Calculated properties

Compound, System, Functional, Remark, Bader charge of W (ground state) [e], "Bader charge of W (with the core hole, counting its charge) [e]"
bare W(110) surface, "surface W atom (bonded to 10 W, and to N of the adsorbate; 0.1 Å above the adsorbate-free surface's top heavy atom) beside intact adsorbed NF3, θ = 0.88 nm⁻²", r2SCAN on r2SCAN+rVV10 geometries, "at best metastable, as a reacted form is lower", 0.11, -0.47